single Ru adatom on Cu(100) with Si in a quarter of its top layer by RPBE (remark: not checked against measurements; the adatom is metastable, as it's lower once it enters or rearranges the surface; functionals disagree on its spin; the added element's arrangement is assumed) → hopping barrier along the easiest diffusion direction 1.346 eV, barrier for replacement of a surface-layer atom by the adatom (exchange process) 0.047 eV
isolated Cu adatom on Co(0001) under 3% biaxial compressive strain by r²SCAN+rVV10 (remark: not checked against measurements) → hopping barrier along the easiest diffusion direction 0.046 eV
a single Cu adatom on one layer of pseudomorphic Ir on Rh(111) by r²SCAN+rVV10 (remark: not checked against measurements; the program warned about an electronic state; the slab's magnetism may be an artefact; the added element's arrangement is assumed) → hopping barrier along the easiest diffusion direction 0.159 eV
single Cu adatom on W(110) with Ag in a quarter of its top layer by RPBE (remark: not checked against measurements; the added element's arrangement is assumed) → hopping barrier along the easiest diffusion direction 0.620 eV, barrier for replacement of a surface-layer atom by the adatom (exchange process) 0.406 eV